First-principles data

crystal  space group  method  result
triclinic Pb5Zr5O14  P1, No. 1  r²SCAN+U+rVV10  magnetic moment 0.00 Bohr magnetons per atom
tetragonal NbO(AsO4)  P4/n, No. 85  an optimally tuned hybrid with spin-orbit coupling  calculated VBM–CBM gap 5.30 eV
trigonal AcPtI  P-3m1, No. 164  HSE  calculated VBM–CBM gap 0.94 eV
rhombohedral Fe8Al3  R-3m, No. 166  r²SCAN  magnetic moment 1.80 Bohr magnetons per atom